Simulation summary

wurtzite AlN (space group P63mc), Hg on Al's site, charge 0, spin 1/2, about C3v symmetry, nucleus: N with 3 Al at 1.89 Å and 1 Hg at 2.27 Å, with the most spin | HSE | a_iso(¹⁴N) 16.2 MHz | ¹⁴N anisotropic hyperfine constant b (A∥ = a + 2b) 26.7 MHz | ¹⁴N nuclear quadrupole coupling constant 5.34 MHz | asymmetry parameter η 0.00 | Voronoi spin population of the atom 0.541 electrons | integrated s spin density inside the atomic PAW sphere 0.013 electrons
wurtzite gallium nitride, Ptᵢ, charge +3, spin 1/2, about C1 symmetry, nucleus: N with 4 Ga at 1.96 to 2.03 Å and 1 Pt at 2.39 Å, 2.39 Å from the atom with the most spin | DD-PBE0 on HSE06 geometries (remark: this charge is never the stable one) | a_iso(¹⁴N) 36.9 MHz | ¹⁴N anisotropic hyperfine constant b (A∥ = a + 2b) 11.3 MHz | Voronoi spin population of the atom 0.217 electrons
β-silicon nitride, Re_{Si}, charge +2, spin 1/2, about Cs symmetry, nucleus: N with 2 Si at 1.77 to 1.79 Å and 1 Re at 1.85 Å, 1.85 Å from the atom with the most spin | r2SCAN on HSE06 geometries (remark: in a test radical the isotropic part was over 25% off the all-electron value) | a_iso(¹⁴N) -2.41 MHz | ¹⁴N anisotropic hyperfine constant b (A∥ = a + 2b) 2.27 MHz
h-boron nitride, Mg_{B}-Mg_{B} complex, at the measured lattice, charge -1, spin 1/2, about C1 symmetry, nucleus: N with 1 B at 1.38 Å and 2 Mg at 1.92 to 2.00 Å, with the most spin | DD-PBE0 on HSE06 geometries (remark: this charge is never the stable one) | a_iso(¹⁴N) 30.8 MHz | ¹⁴N anisotropic hyperfine constant b (A∥ = a + 2b) 39.0 MHz | ¹⁴N nuclear quadrupole coupling constant 4.43 MHz | Voronoi spin population of the atom 0.797 electrons